First-principles data

At the RPBE//r2SCAN+rVV10 level, the reaction N-H* + InCl3 → N-InCl2* + HCl (first ligand exchange) on β-Si3N4(0001) surface with 6.0 NH2/nm² and 6.0 NH/nm² (in-plane supercell area of 1.50 nm²) (remark: not checked against measurements) shows a pre-reaction adsorption energy (negative = energetically favorable) of -0.98 eV, an E(separated products) − E(separated reactants) of 0.64 eV, an overall reaction energy at the most favourable site found (isolated reactants → isolated products) of 0.47 eV, an E(adsorbed products before desorption) − E(separated reactants) of 0.31 eV and an E_des of the gas-phase product of 0.33 eV.

According to optB86b-vdW on r2SCAN geometries, Mo dissolved in Nb4N3 in I4/mmm (rich limits from the elemental reference phases or the onset of spontaneous vacancy formation, neglecting secondary compound phases) (remark: the same calculation in r2SCAN missed its lab check) has an activation energy for Nb-vacancy-mediated diffusion at equilibrium under Nb-rich conditions, referenced to the most stable site of 5.50 eV and an equilibrium activation energy Q for diffusion via Nb vacancies in the N-rich limit, measured from its lowest-energy site of 3.49 eV.

At the DFT (r2SCAN) level, Pb on Zn's site in zinc-blende ZnSe in F-43m (net spin 1 μB at charge +1 and 0 μB at charge 0) (remark: from an extrapolated curve; such barriers missed their lab check, and real ones can be far lower) shows a classical electron capture barrier at charge +1 from the configuration coordinate diagram of 0.79 eV.

At the rev-vdW-DF2 level, the band of the up-and-down vibration of H bonded to three Ru (one mode per cell) at the reacting site before the step F* + H* → HF (earlier: HF dissociates at a bond to H) on clean Ru(0001) (in-plane cell area of 1.0 nm²) (remark: not checked against measurements) shows an IIR per cell (E ⊥ surface) of 0.2 km/mol.

According to binary-encounter-Bethe (BEB) theory on G0W0 levels//ωB97X-D3(BJ), gaseous Si(NC4H8) (name: (pyrrolidino)silicon) (remark: not checked against measurements) has a total electron ionization cross section at 8 eV of 0.415 Å², a total electron ionization cross section at 10 eV of 1.02 Å², a total electron ionization cross section at 12 eV of 1.97 Å², a total electron ionization cross section at 15 eV of 3.99 Å², a total electron ionization cross section at 20 eV of 7.71 Å² and a total electron ionization cross section at 30 eV of 12.9 Å².

At the r2SCAN on r2SCAN+rVV10 geometries level, the adsorbed product of the step WCl5 → WCl4* + Cl* on clean Ir(111) (0.98 nm⁻² coverage) (remark: the product may have lower forms) shows a work function Φ of the adsorbate/substrate system of 5.34 eV.

At the r2SCAN+rVV10 on rev-vdW-DF2 geometries level, an ordered monolayer of the thiol C11H25NS (R-SH → RS* + ½ H2, R = 11-aminoundecyl) on bare Ag(111) (remark: not checked against measurements; without the metal adatoms that real thiolates bind; a small difference, which magnifies errors) shows an incremental reaction energy per added molecule (3.97 → 4.63 nm⁻², negative if exothermic) of -1.7 eV and an incremental reaction energy per added molecule (4.63 → 5.56 nm⁻², negative if exothermic) of -1.6 eV.

According to DFT (r2SCAN), an In atom (bonded to 5 O; to 4 O without the defect; 2.89 Å from the defect) at interstitial H (charge -1; as a hydroxyl; nearest metals In at 2.4 Å, In at 2.6 Å, In at 2.6 Å, In at 2.9 Å and In at 2.9 Å) in amorphous In2O3 (remark: not checked against measurements; a learned potential made the glass; it may ionize in a larger cell; metals trap two of the electrons, and in HSE06 such forms are almost never as stable as charge +1; includes a lasting rearrangement of the glass; without the cell's charged background, about 0.2 eV higher per unit of positive charge; with the core hole its sign may differ) has an initial-state In 1s core-level binding energy shift relative to the In average in the defect-free film of 0.37 eV and an initial-state chemical shift of the In 1s XPS binding energy from the same atom's defect-free value of 0.01 eV.

At the ωB97X-D3(BJ) level, the transition state (TS) for gas-phase formation of W(NHSi(OSiH3)3)Cl4 and HCl from WCl5 and Si(NH2)(OSiH3)3 (doublet path; second reactant: a molecular model of an amino group on oxide; surface modeled: silicon oxynitride) shows an imaginary frequency ν‡ (absolute value) of 579 1/cm, a Hirshfeld partial charge summed over the first reactant's atoms of 0.06 e and a net spin population on the first reactant fragment of 0.99.

At the PBE0-D3(BJ)/SMD//B3LYP-D4 level, the breaking of the Ti-O bond in a cluster model of TiO2, Ti(OH)F2-OTi(OH)3, by HF with H3O⁺ participation in the aqueous phase (with 3 extra explicit solvent waters and 1 molar etchant (already assembled), an alternative to the lowest-lying pathway found, new ligand first attaches to the metal center) (remark: this method missed its lab check; the metal has fewer neighbors than in many solids, so may react far more easily than its film; the metal may hold too few waters; ωB97M-V's barriers on metals are below measured ones; forms with a further bridge, which can be much lower, were left out) shows a Δ‡G at 25 °C (greatest increase from the reactants or any preceding local minimum) of 64.7 kJ mol⁻¹.

According to r2SCAN+rVV10, monoclinic P21/c Hf0.75Zr0.25O2 doped with 6.25% Ge on the cation sites (unstressed, disorder represented by a single Hf23Zr7Ge2O64 quasirandom cell) has an average clamped static dielectric constant of 18.1, a smallest principal component of the clamped static dielectric tensor of 15.2, a middle principal static relative permittivity at fixed strain of 18.5 and a largest eigenvalue of the static dielectric tensor at fixed strain of 20.5.

According to HSE06 at r2SCAN's lattice, Ca on Zr's site next to N on O's site in monoclinic ZrO2 in P21/c (charge +3, at a 3-fold site of O, C1 symmetry, local vibrational mode: the 3rd highest of 3) (remark: its lab check passed, but had no case like this; the structure may be metastable in r2SCAN) has a harmonic frequency of 921 1/cm.

According to HSE06 on r2SCAN geometries, a Ga atom (bonded to 4 O at 1.82 to 1.92 Å) in amorphous In-Ga-Zn-O (In:Ga:Zn = 1:3:2) (defect-free, melt-quenched sample 8) (remark: such values missed their lab check; a learned potential made the glass) has a ⁷¹Ga quadrupolar coupling constant C_Q of 21.4 MHz.

At the r2SCAN on r2SCAN+rVV10 geometries level, one H2 molecule in a-As2Se3 (at the minimum-energy site of one simulation cell, centre 3.15 Å from the closest atom of the guest-free glass, closest contact H···As = 3.14 Å) (remark: not checked against measurements; a learned potential made the glass) shows a solution energy E_sol (gas-phase reference, negative = bound) of -0.02 eV.

At the DFT (r2SCAN) level, an In atom (bonded to 6 O; 3.56 Å from the defect) at interstitial H (charge -1; as a hydroxyl; nearest metals Zn at 2.6 Å, Zn at 2.6 Å, Zn at 2.6 Å, Ga at 2.6 Å and Zn at 2.8 Å) in amorphous In-Ga-Zn oxide (In:Ga:Zn = 1:3:6) (remark: such values missed their lab check, which had only other elements; a learned potential made the glass; it may ionize in a larger cell; metals trap two of the electrons, and in HSE06 such forms are almost never as stable as charge +1; includes a lasting rearrangement of the glass) shows a C_Q(¹¹⁵In) of -259 MHz and a quadrupolar asymmetry of 0.78.

At the ωB97M-V/SMD//B3LYP-D4 level, Mo–O bond cleavage in MoO2(OH)-OMoO2OH (MoO3 cluster model) by acetic acid in aqueous solution (3 addl. explicit H2O, 1 M etchant, alt. path (not lowest found), ligand association at the metal first) (remark: this method missed its lab check; the metal has fewer neighbors than in many solids, so may react far more easily than its film; the metal may hold too few waters; ωB97M-V's barriers on metals are below measured ones; forms with a further bridge, which can be much lower, were left out) shows a Δ‡G at 25 °C (greatest increase from the reactants or any preceding local minimum) of 53.3 kJ mol⁻¹.

According to r2SCAN on HSE06 geometries, Sn at the Hf position in zircon-type HfSiO4 (charge -1, spin 1/2, about D2d symmetry, nucleus: Sn with 8 O at 2.20 to 2.40 Å, part of the defect and with the most spin) (remark: this charge is never the stable one; the isotropic part lacks core polarization) has an a_iso(¹¹⁹Sn) of -34763 MHz and an axial component b of the tin-119 hyperfine tensor (A∥ = A_iso + 2b) of -7.36 MHz.

According to LAK on r2SCAN geometries, an O atom (bonded to 1 Ga and 3 Zn; 3.76 Å from the defect) at interstitial H (charge -1; as H on metal; nearest metals Ga at 1.6 Å, Zn at 2.1 Å, In at 2.8 Å, Zn at 3.0 Å and Zn at 3.2 Å) in amorphous In-Ga-Zn-O (In:Ga:Zn = 1:2:1) (remark: such values missed their lab check; a learned potential made the glass; usually not the lowest form at this charge) has a ¹⁷O quadrupolar coupling constant C_Q of 2.03 MHz.

At the r2SCAN+rVV10 level, the reaction O(g) → O(surface) on diamond(111), with one H on each top C atom, after adsorbing 18.3 O per nm² (surface area of 0.88 nm² per cell) (remark: this method missed its lab check on metals) shows a mean differential reaction energy over the range from zero to this coverage of -4.34 eV.

At the r2SCAN+rVV10 level, one Mn atom adsorbed on the Mo(110) slab with an applied equibiaxial tensile strain of 1.5% (remark: this method missed its lab check on metal adatoms) shows an adatom adsorption energy, E_ads = E(slab+atom) − E(slab) − E(atom) of -3.315 eV.

According to r2SCAN on HSE06 geometries, Ca on Hf's site next to Si on Hf's site in monoclinic HfO2 in P21/c (charge -1, spin 1/2, about C1 symmetry, nucleus: O with 1 Si at 1.83 Å and 2 Hf at 2.12 Å, 2.48 Å from the atom with the most spin) (remark: this charge is never the stable one; in a test radical the isotropic part was over 25% off the all-electron value) has an isotropic hyperfine interaction with the oxygen-17 nucleus of -4.35 MHz and an electron–nuclear dipolar coupling constant T for ¹⁷O (A∥ = A_iso + 2T) of -4.23 MHz.

At the DD-PBE0 on HSE06 geometries level, Zn at the Ga position next to Be at the Ga position in wurtzite GaN (charge -1, spin 1/2, about C1 symmetry, nucleus: Ga with 4 N at 1.94 to 1.97 Å, 3.45 Å from the atom with the most spin) (remark: the isotropic part lacks core polarization) shows an isotropic hyperfine parameter a(⁶⁹Ga) of -16.1 MHz and a Ga-69 dipolar hyperfine constant A_dip (A∥ = A_iso + 2A_dip) of 0.50 MHz.

According to hybrid DFT (HSE06), Hf on Al's site next to Hf on Al's site in alpha-Al2O3 in R-3c (in its lowest form at each charge) (remark: the spin is unsure; its two charges lie on unlike sites or axes; not checked against measurements) has a (+1/0) level relative to the valence band maximum of 6.10 eV, a pressure dependence of the (+1/0) level above EV, d(ET − EV)/dP of 13 meV/GPa and a ∂(E_CBM − ε(+1/0))/∂P of 38 meV/GPa.

At the ωB97M-V/SMD//B3LYP-D4 level, Si(SiH3)3-H + F⁻ (aqueous Si-H cleavage, Si cluster model) (microsolvated with 1 extra H2O, 1 mol·L⁻¹ etchant, associative (via adduct)) (remark: this method missed its lab check; with so few waters the separated reactants lie too high, so the etchant seems too reactive) shows a complexation free energy at 25 °C (reactant complex minus separated reactants) of 16.1 kJ mol⁻¹, a Gibbs free energy of the first transition state (Si-F bond formation) relative to the separated reactants at 25 °C of 24.2 kJ mol⁻¹, a G(adduct intermediate) − G(separated reactants) at 25 °C of 12.4 kJ mol⁻¹, a G(TS2) − G(separated reactants) for the Si–H bond-breaking and H-transfer step at 25 °C of 71.7 kJ mol⁻¹ and a relative Gibbs energy of the post-reaction complex (25 °C, separated reactants as zero) of -39.7 kJ mol⁻¹.